Within r²SCAN+rVV10, 2H-Te2W (ε_[0001] = -1%, uniaxial) is found to have a lattice constant a of 3.548 Å, a lattice constant c of 14.10 Å, a density of 9.488 g/cm³, a mean distance to the nearest neighbour of 2.726 Å, a shortest distance from Te to its first shell of neighbours of 2.726 Å and a longest distance from Te to its first shell of neighbours of 2.726 Å. Measurements on unstrained Te2W (Pmn21) find a density of 9.43 g/cm³.
Ag2AsBaCaP (space group C2/m) was studied in r²SCAN, where its lattice constant a equals 18.34 Å, its lattice constant b equals 4.480 Å, its lattice constant c equals 7.766 Å, its density equals 5.732 g/cm³, its mean distance to the nearest neighbour equals 2.792 Å and its β of the conventional cell equals 115.0 °.
As4Ga2In3Sb (space group R3m) (P = 1.5 GPa) was studied in r²SCAN, where its lattice constant a equals 4.223 Å, its lattice constant c equals 52.06 Å, its density equals 5.608 g/cm³, its mean distance to the nearest neighbour equals 2.538 Å, its shortest distance from In to its first shell of neighbours equals 2.601 Å and its longest distance from In to its first shell of neighbours equals 2.800 Å.
Within r²SCAN, Al4PAs3 (space group Pmm2) (-3% uniaxial strain along [001]) is found to have a lattice constant a of 4.019 Å, a lattice constant b of 8.040 Å, a lattice constant c of 5.450 Å, a density of 3.430 g/cm³, a mean distance to the nearest neighbour of 2.409 Å and a shortest distance from As to its first shell of neighbours of 2.441 Å.
Within r²SCAN, Lu3InC2F4 (space group Cm) (remark: doubtful: two programs disagree under PBEsol) is found to have a lattice constant a of 13.83 Å.
CoMnNiPt (space group Pmmm) (ε_biax = -0.75% in the (001) plane) was studied in r²SCAN, where its lattice constant a equals 3.686 Å, its lattice constant b equals 3.714 Å, its lattice constant c equals 3.737 Å, its density equals 11.93 g/cm³, its mean distance to the nearest neighbour equals 2.616 Å and its shortest distance from Co to its first shell of neighbours equals 2.616 Å.
Ca2Ge3Ru4SiSr2 (space group I4mm) (ε_biax = +1.6% in the (001) plane) was studied in r²SCAN, where its lattice constant a equals 6.228 Å, its lattice constant c equals 13.65 Å, its density equals 5.683 g/cm³, its mean distance to the nearest neighbour equals 2.649 Å, its shortest distance from Ca to its first shell of neighbours equals 2.983 Å and its longest distance from Ca to its first shell of neighbours equals 3.596 Å.
Within GGA-PBEsol, BaCo2Sb2 (space group Fmmm) is found to have a lattice constant a of 6.201 Å, a lattice constant b of 6.202 Å, a lattice constant c of 11.44 Å, a density of 7.529 g/cm³, a mean distance to the nearest neighbour of 2.700 Å and a mean distance from Co to its 4 nearest neighbours of 2.494 Å.
NNbO (space group I4_1md) was studied in r²SCAN, where its lattice constant a equals 3.917 Å, its lattice constant c equals 10.30 Å, its density equals 5.168 g/cm³ and its mean distance to the nearest neighbour equals 1.938 Å.
K2PbSSe (space group P2_1/m) was studied in r²SCAN, where its lattice constant a equals 9.072 Å, its lattice constant b equals 4.357 Å, its lattice constant c equals 9.488 Å, its density equals 3.605 g/cm³, its mean distance to the nearest neighbour equals 2.854 Å and its β of the conventional cell equals 103.2 °.
Within r²SCAN, SrCa2LaNi (space group P4/mmm) is found to have a lattice constant a of 5.850 Å, a lattice constant c of 5.329 Å, a density of 3.328 g/cm³, a mean distance to the nearest neighbour of 3.027 Å, a shortest distance from Sr to its first shell of neighbours of 3.956 Å and a longest distance from Sr to its first shell of neighbours of 4.136 Å.
GeLa2MoO8 (space group I-4) (ε_biax = +2.4% in the (001) plane) was studied in r²SCAN, where its lattice constant a equals 5.419 Å, its lattice constant c equals 11.44 Å, its density equals 5.679 g/cm³, its mean distance to the nearest neighbour equals 1.904 Å, its shortest distance from Ge to its first shell of neighbours equals 1.792 Å and its longest distance from Ge to its first shell of neighbours equals 1.792 Å.
Within r²SCAN, Al5AsN2P2 (space group R3m) (ε_[1-100] = -3%, uniaxial) is found to have a lattice constant a of 3.517 Å, a lattice constant c of 44.82 Å, a density of 3.048 g/cm³, a mean distance to the nearest neighbour of 2.102 Å, a shortest distance from P to its first shell of neighbours of 2.260 Å and a longest distance from P to its first shell of neighbours of 2.343 Å.
Within r²SCAN, Sc2SnAs (space group R-3m) is found to have a lattice constant a of 3.788 Å, a lattice constant c of 21.95 Å, a density of 5.179 g/cm³ and a mean distance to the nearest neighbour of 2.770 Å.
Pd4Cu (space group Fmmm) was studied in r²SCAN, where its lattice constant a equals 3.866 Å, its lattice constant b equals 3.868 Å, its lattice constant c equals 19.07 Å, its density equals 11.39 g/cm³, its mean distance to the nearest neighbour equals 2.661 Å and its mean distance from Cu to its 12 nearest neighbours equals 2.654 Å.
Within HSE06, As3Ga4InP2 (space group R3m) is found to have a lattice constant a of 4.018 Å, a lattice constant c of 49.28 Å, a density of 4.920 g/cm³, a mean distance to the nearest neighbour of 2.423 Å, a shortest distance from As to its first shell of neighbours of 2.458 Å and a longest distance from As to its first shell of neighbours of 2.636 Å.
Within r²SCAN, CsO3RbSn2 (space group R-3m) (P = 6 GPa) is found to have a lattice constant a of 5.918 Å, a lattice constant c of 14.73 Å, a density of 5.619 g/cm³, a mean distance to the nearest neighbour of 2.297 Å, a shortest distance from Cs to its first shell of neighbours of 2.991 Å and a longest distance from Cs to its first shell of neighbours of 2.991 Å.
Rh2Ni2Mg3In (space group Fmmm) (+3% biaxial strain in the (100) plane) was studied in r²SCAN, where its lattice constant a equals 6.091 Å, its lattice constant b equals 8.837 Å, its lattice constant c equals 8.970 Å, its density equals 7.029 g/cm³, its mean distance to the nearest neighbour equals 2.683 Å and its shortest distance from Rh to its first shell of neighbours equals 2.683 Å.
Within r²SCAN, PdY3Zn2 (space group P-3m1) is found to have a lattice constant a of 4.994 Å, a lattice constant c of 6.152 Å, a density of 6.296 g/cm³ and a mean distance to the nearest neighbour of 3.031 Å.
AlO6Pb2Ta (space group R-3) was studied in GGA-PBEsol, where its lattice constant a equals 5.535 Å, its lattice constant c equals 13.56 Å, its density equals 9.948 g/cm³ and its mean distance to the nearest neighbour equals 2.097 Å.
Al4AsBi3 (space group Pmm2) was studied in r²SCAN, where its lattice constant a equals 4.372 Å, its lattice constant b equals 8.765 Å, its lattice constant c equals 6.182 Å, its density equals 5.676 g/cm³, its mean distance to the nearest neighbour equals 2.616 Å and its mean distance from Al to its 4 nearest neighbours equals 2.683 Å.
K2PdF3Cl (space group Amm2) was studied in r²SCAN, where its lattice constant a equals 3.589 Å, its lattice constant b equals 9.649 Å, its lattice constant c equals 7.982 Å, its density equals 3.329 g/cm³ and its mean distance to the nearest neighbour equals 2.226 Å.
CsKAg2O4 (space group C2) was studied in r²SCAN, where its lattice constant a equals 6.973 Å, its lattice constant b equals 9.489 Å, its lattice constant c equals 5.831 Å, its density equals 4.106 g/cm³, its mean distance to the nearest neighbour equals 2.207 Å and its β of the conventional cell equals 108.7 °.
MoN2Zr (space group P-6m2) was studied in GGA-PBEsol, where its lattice constant a equals 2.979 Å, its lattice constant c equals 5.578 Å, its density equals 8.337 g/cm³ and its mean distance to the nearest neighbour equals 2.178 Å.